Calculated properties

1. Mg3Ir2PtIn3 (P-62m): LDA density of states N(E) averaged over approximately EF ± 0.2 eV 0.437 states/eV per atom
2. HfRhCo4 (F-43m): HSE06 density of states N(E) averaged over approximately EF ± 0.2 eV 0.569 states/eV per atom, spin polarisation in the vicinity of the Fermi level -35.66 %, maximum site-projected spin moment 2.046 Bohr magnetons